Computed values

When SrPt2In in R-3m is calculated with r2SCAN meta-GGA, the ε1 at 633 nm is -8.4 and the imaginary part of the dielectric function at 633 nm is 9.1.
When the Sr-Pd-Ag compound Sr4PdAg in C2/c is calculated with r2SCAN meta-GGA (remark: elastically unstable), the C11 is 43.5 GPa, the C12 is 10.6 GPa, the C13 is 14.7 GPa, the C22 is 34.0 GPa, the C23 is 14.4 GPa and the C33 is 44.3 GPa.